Computed values

We ran PBEsol on BaPdSnSi2 [I4mm] (remark: without LO-TO splitting) and found that its ω$_{max}$(Γ) is 279 cm⁻¹.